Computed values

When tetragonal ordered CdSe0.25Te0.75 (space group P-4m2, tetragonal) (lattice parameters set to Hg4SeTe3 values) is calculated with GGA-PBEsol, the calculated E_g^dir is 0.476 eV.
Measurements on unstrained BaSe (NaCl structure, Fm-3m) find a smallest direct gap of 3.66 eV (2 K, at X). When rock-salt BaSe (space group Fm-3m) (-1% uniaxial strain along [110]) is calculated with HSE06@PBE, the calculated E_g^dir is 2.908 eV.